First-principles data

DFT-HSE06 predicts that CsNi2SiO3(AsO4) in R-3 has a cell volume per atom of 13.2 Å³ per atom.

optB86b-vdW predicts that Cs2La2GeS2 in R-3m has a density of 4.23 g/cm3 and an electronic DOS g(E_F) of 0.559 per eV per atom.